Relaxed structures from a DFT study of N on O's site next to Y on Hf's site in HfZrO4 (Pc); polar orthorhombic phase, Hf and Zr in alternate (001) planes, at a 3-fold site of O

They can include metastable forms, forms that only their symmetry keeps from distorting, and reference structures, such as a clean host or a free molecule. Many lattices were held, and may come from another functional. Learned potentials proposed many of the starting structures, and made any amorphous part.

A supercell with the defect (15 Hf, 1 N, 63 O, 1 Y and 16 Zr atoms, charge +3, net moment 1 μB), relaxed in r2SCAN:
96
Lattice="10.5309 0 -0.0159 -0.0154 5.0511 10.1562 5.2654 -10.1022 -0.008" pbc="T T T"
Hf 10.694 -8.936 -0.007
Hf 13.33 -6.26 -0.015
Hf 8.081 -6.23 -0.004
Hf 2.823 -1.193 -0.004
Hf 8.05 -1.155 0.001
O 11.955 -5.128 1.194
O 4.134 -4.92 1.248
O 9.356 -4.809 1.249
O 1.378 -0.193 1.209
O 9.212 0.394 1.189
O 6.715 -5.249 1.261
O 6.662 -0.189 1.299
O 4.027 0.174 1.286
O 5.95 -7.97 1.763
O 11.2 -7.891 1.811
O 8.598 -7.201 1.793
O 5.97 -2.874 1.785
O 3.31 -2.212 1.797
O 13.807 -7.131 1.871
O 8.694 -2.103 1.864
O 11.301 -2.842 2.188
Zr 13.223 -4.035 2.441
Zr 10.291 -0.836 2.36
Zr 7.732 -3.849 2.507
Zr 5.092 -1.191 2.533
Zr 2.487 1.21 2.524
Zr 7.652 1.258 2.547
Zr 5.166 -6.292 2.564
Zr 10.383 -6.167 2.564
N 11.135 -2.598 3.491
O 11.882 -5.267 3.763
O 6.486 -5.207 3.815
O 3.917 -4.867 3.84
O 9.058 -4.868 3.795
O 1.193 -0.144 3.795
O 6.408 -0.145 3.838
O 9.105 0.021 3.817
O 3.845 0.247 3.837
O 12.322 -2.723 4.145
O 7.141 -7.896 4.329
O 15.051 -7.291 4.338
O 7.218 -2.8 4.293
O 4.466 -2.216 4.336
O 9.819 -7.179 4.368
O 7.183 2.154 4.428
Hf 8.031 -6.242 5.074
Hf 13.341 -6.221 5.075
Hf 5.457 -3.867 5.082
Hf 7.882 -1.083 5.127
Hf 2.874 -1.05 5.118
Hf 5.396 1.24 5.093
Hf 10.697 1.177 5.112
Y 10.587 -4.003 5.276
O 6.653 -5.244 6.328
O 14.596 -4.855 6.318
O 11.938 -0.196 6.313
O 4.042 0.18 6.349
O 9.256 0.167 6.318
O 11.972 -5.306 6.401
O 6.635 -0.176 6.374
O 9.203 -5.036 6.463
O 8.795 -2.351 6.522
O 6.051 -2.829 6.84
O 3.363 -2.198 6.827
O 5.936 2.134 6.931
O 11.189 2.125 6.923
O 3.302 2.785 6.874
O 8.597 2.886 6.91
O 11.336 -2.85 6.997
Zr 15.634 -6.237 7.605
Zr 7.757 -3.905 7.593
Zr 13.03 -3.881 7.639
Zr 5.088 -1.192 7.633
Zr 10.362 -1.208 7.58
Zr 7.728 1.218 7.621
Zr 2.467 1.17 7.662
Zr 5.096 3.805 7.692
O 11.752 -5.256 8.929
O 6.523 -5.241 8.854
O 9.129 -4.865 8.935
O 14.412 -4.9 8.878
O 11.743 -0.251 8.858
O 6.502 -0.2 8.896
O 3.849 0.169 8.911
O 9.128 0.18 8.866
O 7.162 -2.831 9.378
O 4.501 -2.208 9.402
O 9.763 -2.214 9.363
O 12.451 -2.906 9.506
O 1.861 2.159 9.519
O 7.184 2.191 9.456
O 4.51 2.821 9.455
O 9.82 2.876 9.523
Hf 10.643 1.088 10.021
Hf 5.457 -3.85 10.057
Hf 5.464 1.145 10.141

A supercell with the defect (15 Hf, 1 N, 63 O, 1 Y and 16 Zr atoms, charge +3, net moment 1 μB), relaxed in HSE06:
96
Lattice="10.5309 0 -0.0159 -0.0154 5.0511 10.1562 5.2654 -10.1022 -0.008" pbc="T T T"
Hf 10.689 -8.933 0.003
Hf 13.329 -6.267 -0.009
Hf 8.078 -6.238 0.003
Hf 5.477 -3.9 -0.003
Hf 2.821 -1.198 0.007
Hf 8.047 -1.158 0.008
O 11.97 -5.113 1.19
O 1.378 -0.189 1.22
O 9.223 0.385 1.196
O 6.727 -5.236 1.266
O 4.143 -4.927 1.259
O 9.368 -4.823 1.251
O 6.669 -0.177 1.307
O 4.032 0.163 1.297
O 5.966 -7.951 1.748
O 11.215 -7.877 1.8
O 8.61 -7.218 1.778
O 5.986 -2.856 1.775
O 3.326 -2.232 1.783
O 8.711 -2.115 1.848
O 13.819 -7.148 1.857
O 11.312 -2.829 2.215
Zr 13.228 -4.039 2.446
Zr 10.286 -0.833 2.374
Zr 7.731 -3.845 2.515
Zr 5.091 -1.192 2.545
Zr 2.48 1.213 2.536
Zr 5.166 -6.295 2.573
Zr 10.382 -6.172 2.567
Zr 7.651 1.257 2.556
N 11.154 -2.589 3.501
O 11.877 -5.265 3.76
O 6.478 -5.194 3.814
O 3.909 -4.88 3.842
O 9.056 -4.874 3.797
O 1.171 -0.121 3.797
O 6.395 -0.138 3.847
O 9.079 0.002 3.814
O 3.829 0.235 3.844
O 12.323 -2.718 4.143
O 7.133 -7.875 4.31
O 15.042 -7.305 4.32
O 7.221 -2.79 4.281
O 4.466 -2.224 4.325
O 9.811 -7.188 4.35
O 7.172 2.163 4.412
Hf 8.034 -6.242 5.081
Hf 13.339 -6.227 5.08
Hf 5.456 -3.865 5.091
Hf 2.883 -1.055 5.141
Hf 7.875 -1.089 5.145
Hf 5.395 1.247 5.101
Hf 10.701 1.189 5.126
Y 10.595 -4.014 5.277
O 6.664 -5.232 6.332
O 14.604 -4.864 6.324
O 11.957 -0.174 6.318
O 9.271 0.154 6.322
O 11.984 -5.294 6.406
O 6.646 -0.16 6.387
O 4.058 0.167 6.357
O 9.215 -5.04 6.471
O 8.795 -2.357 6.529
O 6.065 -2.811 6.824
O 3.382 -2.21 6.826
O 0.676 2.149 6.926
O 5.951 2.153 6.918
O 3.318 2.769 6.855
O 8.61 2.868 6.89
O 11.353 -2.831 6.965
Zr 15.625 -6.237 7.613
Zr 7.755 -3.909 7.598
Zr 13.023 -3.876 7.645
Zr 5.092 -1.194 7.644
Zr 10.361 -1.219 7.581
Zr 7.727 1.223 7.632
Zr 2.468 1.179 7.672
Zr 5.095 3.8 7.701
O 6.506 -5.228 8.855
O 11.737 -5.245 8.932
O 9.114 -4.878 8.941
O 14.394 -4.909 8.88
O 6.488 -0.186 8.902
O 11.726 -0.239 8.852
O 3.833 0.155 8.914
O 9.115 0.168 8.869
O 9.755 -2.226 9.345
O 7.151 -2.822 9.36
O 4.493 -2.219 9.391
O 7.168 2.206 9.438
O 4.494 2.806 9.437
O 12.436 -2.894 9.485
O 1.846 2.17 9.505
O 9.803 2.859 9.492
Hf 10.635 1.082 10.015
Hf 5.456 -3.845 10.064

A supercell with the defect (15 Hf, 1 N, 63 O, 1 Y and 16 Zr atoms, charge +3, net moment 1 μB), relaxed in PBEsol:
96
Lattice="10.5309 0 -0.0159 -0.0154 5.0511 10.1562 5.2654 -10.1022 -0.008" pbc="T T T"
Hf 10.695 -8.938 -0.008
Hf 13.33 -6.262 -0.015
Hf 8.081 -6.232 -0.005
Hf 8.053 -1.156 0.002
O 11.952 -5.129 1.199
O 1.378 -0.193 1.218
O 9.209 0.394 1.195
O 6.714 -5.249 1.269
O 4.135 -4.922 1.253
O 9.354 -4.811 1.254
O 6.661 -0.189 1.305
O 4.025 0.17 1.293
O 5.953 -7.968 1.762
O 11.206 -7.887 1.806
O 8.603 -7.206 1.792
O 5.975 -2.87 1.783
O 3.314 -2.219 1.794
O 13.812 -7.134 1.87
O 8.699 -2.107 1.862
O 11.304 -2.842 2.187
Zr 13.221 -4.039 2.441
Zr 10.291 -0.84 2.367
Zr 7.731 -3.85 2.508
Zr 5.089 -1.191 2.533
Zr 2.483 1.207 2.523
Zr 7.649 1.254 2.544
Zr 5.164 -6.291 2.562
Zr 10.378 -6.167 2.56
N 11.136 -2.595 3.493
O 11.881 -5.265 3.765
O 6.485 -5.207 3.818
O 3.916 -4.865 3.843
O 9.058 -4.87 3.796
O 1.196 -0.146 3.801
O 6.407 -0.147 3.84
O 9.105 0.024 3.822
O 3.847 0.251 3.839
O 12.325 -2.723 4.141
O 7.144 -7.898 4.323
O 15.054 -7.287 4.334
O 7.22 -2.803 4.294
O 4.467 -2.211 4.333
O 9.823 -7.173 4.364
O 7.185 2.152 4.42
Hf 8.032 -6.24 5.073
Hf 13.343 -6.222 5.072
Hf 5.459 -3.864 5.082
Hf 7.883 -1.082 5.131
Hf 2.875 -1.045 5.12
Hf 5.398 1.242 5.091
Hf 10.699 1.179 5.111
Y 10.596 -4.014 5.269
O 6.653 -5.241 6.335
O 14.594 -4.855 6.324
O 11.939 -0.191 6.324
O 9.257 0.164 6.325
O 11.971 -5.307 6.406
O 6.634 -0.172 6.381
O 4.043 0.181 6.358
O 9.204 -5.031 6.466
O 8.787 -2.348 6.536
O 6.052 -2.826 6.841
O 3.367 -2.201 6.827
O 5.941 2.139 6.929
O 11.194 2.132 6.919
O 3.308 2.783 6.87
O 8.601 2.881 6.904
O 11.339 -2.846 6.981
Zr 15.631 -6.235 7.603
Zr 7.754 -3.904 7.593
Zr 13.025 -3.882 7.635
Zr 5.083 -1.192 7.633
Zr 10.359 -1.211 7.578
Zr 7.726 1.218 7.62
Zr 2.463 1.171 7.664
Zr 5.092 3.806 7.69
O 11.75 -5.258 8.93
O 6.52 -5.244 8.858
O 9.127 -4.865 8.937
O 14.408 -4.9 8.88
O 11.741 -0.253 8.861
O 6.501 -0.203 8.899
O 3.846 0.168 8.914
O 9.125 0.178 8.868
O 7.162 -2.837 9.376
O 4.501 -2.206 9.4
O 9.765 -2.213 9.359
O 4.51 2.822 9.45
O 12.449 -2.909 9.495
O 1.86 2.155 9.512
O 7.185 2.187 9.45
O 9.818 2.875 9.511
Hf 10.641 1.085 10.018
Hf 5.457 -3.853 10.058
Hf 5.466 1.145 10.14
Hf 2.807 3.856 10.15

A supercell with the defect (15 Hf, 1 N, 63 O, 1 Y and 16 Zr atoms, charge +3, net moment 1 μB), relaxed in RPBE:
96
Lattice="10.5309 0 -0.0159 -0.0154 5.0511 10.1562 5.2654 -10.1022 -0.008" pbc="T T T"
Hf 10.699 -8.938 -0.016
Hf 13.329 -6.258 -0.02
Hf 8.084 -6.226 -0.008
Hf 8.054 -1.158 -0.004
O 11.938 -5.139 1.199
O 4.123 -4.91 1.24
O 9.345 -4.794 1.246
O 1.375 -0.197 1.203
O 9.2 0.408 1.187
O 6.701 -5.26 1.26
O 6.653 -0.2 1.294
O 4.017 0.185 1.279
O 5.939 -7.979 1.783
O 11.191 -7.898 1.828
O 8.59 -7.186 1.818
O 5.959 -2.884 1.801
O 3.292 -2.199 1.815
O 13.796 -7.118 1.896
O 8.681 -2.091 1.889
O 11.279 -2.852 2.191
Zr 10.293 -0.835 2.35
Zr 13.215 -4.031 2.435
Zr 7.732 -3.85 2.498
Zr 5.087 -1.19 2.519
Zr 2.487 1.211 2.513
Zr 7.651 1.253 2.538
Zr 5.161 -6.284 2.553
Zr 10.384 -6.158 2.559
N 11.114 -2.591 3.501
O 11.884 -5.27 3.763
O 6.494 -5.222 3.808
O 9.066 -4.855 3.788
O 3.919 -4.845 3.833
O 1.206 -0.158 3.787
O 6.418 -0.161 3.822
O 9.123 0.041 3.814
O 3.859 0.261 3.822
O 12.313 -2.733 4.158
O 7.234 -2.823 4.307
O 4.477 -2.199 4.344
O 7.165 -7.925 4.351
O 15.075 -7.263 4.356
O 9.844 -7.157 4.387
O 7.21 2.128 4.445
Hf 8.032 -6.242 5.064
Hf 13.34 -6.219 5.067
Hf 5.46 -3.865 5.074
Hf 7.892 -1.086 5.11
Hf 2.87 -1.044 5.101
Hf 5.4 1.236 5.082
Hf 10.695 1.175 5.102
Y 10.581 -4 5.273
O 6.64 -5.258 6.327
O 14.582 -4.845 6.315
O 11.92 -0.215 6.312
O 4.027 0.194 6.345
O 9.244 0.171 6.316
O 11.955 -5.317 6.395
O 6.625 -0.196 6.365
O 9.194 -5.029 6.455
O 8.798 -2.353 6.524
O 3.352 -2.194 6.836
O 6.04 -2.843 6.863
O 3.29 2.798 6.901
O 8.585 2.897 6.934
O 11.324 -2.867 7.014
O 5.924 2.115 6.951
O 11.171 2.106 6.95
Zr 15.634 -6.235 7.596
Zr 7.755 -3.906 7.584
Zr 13.028 -3.89 7.629
Zr 5.078 -1.191 7.623
Zr 10.36 -1.208 7.572
Zr 7.726 1.21 7.607
Zr 2.462 1.163 7.651
Zr 5.095 3.806 7.679
O 6.535 -5.258 8.846
O 11.764 -5.273 8.917
O 14.424 -4.887 8.869
O 9.141 -4.85 8.92
O 11.757 -0.27 8.854
O 6.514 -0.22 8.883
O 3.859 0.183 8.9
O 9.135 0.189 8.852
O 7.185 -2.851 9.39
O 4.52 -2.186 9.416
O 9.782 -2.195 9.379
O 12.473 -2.927 9.517
O 1.886 2.135 9.53
O 7.214 2.163 9.472
O 4.537 2.845 9.473
O 9.85 2.904 9.553
Hf 5.46 -3.852 10.048
Hf 10.646 1.091 10.012
Hf 5.468 1.142 10.127
Hf 2.809 3.858 10.138
